crystal, symmetry, case, functional, remark, result
scheelite-type silver pertechnetate, "I41/a, #88", -, r²SCAN, -, maximum directional lattice thermal conductivity at 300 K from the Boltzmann transport equation with r2SCAN 0.98 W/(m K)
triclinic Ba3NbO6, "P1, #1", -, r2SCAN+rVV10, -, minimum optical vibrational frequency 77 cm⁻¹
monoclinic Cu2Se3Zr, "C2/m, #12", "temperature: 600, carriers: electrons, doping: 19", phonons at Γ and the response to a field (r2SCAN+rVV10), -, ε_s (AMSET input) 15.8; polar phonon effective energy ħω_eff 26 meV
hexagonal AuSi(11-24) surface, "P63/mmc, #194", -, r²SCAN, perhaps lowered by a distortion, surface energy 0.4 J/m²
monoclinic Mg2Te3Zn, "Cc, #9", -, HSEsol, without LO-TO splitting, highest Γ-point phonon frequency 270 cm⁻¹
Sr4SnN4, P-1, -, r2SCAN+rVV10, -, formation energy per atom -0.8 eV atom⁻¹
Ag2SbSe3, Pnma, -, Boltzmann equation in r2SCAN+rVV10, -, mean phonon Γ/ω at 300 K (r2SCAN BTE) 12.63 %
monoclinic bismuth arsenate, "P21/c, #14", -, HSE, -, net spin moment 0.0 μB per atom
trigonal Al4O9V2, "P-3c1, #165", -, "HSE06, on the structure from r2SCAN+U, of the electrons alone, at long wavelengths", -, birefringence Δn 0.047; index of refraction 1.933
monoclinic CoO10P2V2, "P21/c, #14", -, "HSE06, on the structure from r2SCAN+U", -, ε_∞ 3.64
hexagonal CrRu3(10-12) surface, "P63/mmc, #194", -, r²SCAN, -, electron work function 4.3 eV
tetragonal lanthanum platinum borocarbide, "I4/mmm, #139", -, "the Boltzmann equation for a metal (r2SCAN, scaled by Ziman's formula, with PBEsol's spin-orbit correction)", -, "r2SCAN Ziman electron-phonon resistivity at 77 K, SOC-corrected where applicable 4.71 μΩ cm"
trigonal AuGe2Ni(10-11) surface, "P-3m1, #164", spin polarisation off, r²SCAN, -, surface energy 0.9 J/m²
Y5Ge2Bi2, Cmce, -, r2SCAN+rVV10, -, net spin moment 0.0 μB per atom
Cd3Zr2O7, Cmc21, (110) surface, r²SCAN, -, surface energy 1.1 J/m²
hexagonal Li2NaPb3, "P6/mmm, #191", -, r²SCAN, -, bulk modulus B 27 GPa